Computed values

## PbSi5C6 (#156)
r2SCAN results
electron effective mass: 0.40 mₑ

## B2 PtTi (#221)
PET-OMat-S (machine-learned potential) results
remark: without LO-TO splitting
highest Γ-point phonon frequency: 147 1/cm